Computed values

[DFT-r2SCAN] β-trisilicon tetranitride, substitutional As on the Si site, q = +1: atoms-in-molecules (AIM) charge of one nitrogen atom 3.4 Å from the defect's center = -2.31 e